First-principles data

Within r²SCAN+rVV10, a free-standing (100) film of 6 cation layers cut from brookite (Pbca) TiO2 (indexed on a 9.2 × 5.4 × 5.1 Å cell, with 1 H2O taken up on each face per 28 Å² cell) (remark: not checked against measurements) is found to have a surface excess stress parallel to the cell edge of length 5.12 Å (positive values indicate tension) of -3.21 N/m, a surface stress perpendicular to the 5.12 Å cell edge (tensile positive) of -0.51 N/m and a magnitude of the surface stress fxy (x along the 5.12 Å cell edge) of 0.35 N/m.